Simulation summary

RPBE on rescaled r²SCAN geometries predicts that one sulfur atom captured by a single vacancy in hexagonal Ru (space group P63/mmc, hexagonal) (vacancies in thermal equilibrium, H2S and H2 partial pressures of 1 bar each, neglecting compound formation) (remark: not checked against measurements) has a log10 of the solubility in S atoms per host atom (100 °C) of -30.5, a log10 of the solubility in S atoms per host atom (400 °C) of -17.4 and a log10 of the solubility in S atoms per host atom (800 °C) of -11.2. PBEsol on rescaled RPBE geometries predicts that S_i in cubic Co (space group Fm-3m, cubic) (1 bar S2 atmosphere, ferromagnetic host, assuming solid solution only with no compound formed) (remark: not checked against measurements) has a log10 of the solubility in S atoms per host atom (100 °C) of -15.0, a log10 of the solubility in S atoms per host atom (400 °C) of -10.6 and a log10 of the solubility in S atoms per host atom (800 °C) of -8.6.